DFT results

When ordered Al₀.₇₅In₀.₂₅N [#221] is calculated with DFT-HSE06, the theoretical smallest direct gap is 4.754 eV.